When VW2Te4Se2 (P3m1) is calculated with PBEsol+DMFT, the largest lasting moment of a d shell in the paramagnet is 0.738 μB, the largest instantaneous moment of a d shell is 1.915 μB and the mass enhancement of the quasiparticles is 1.630.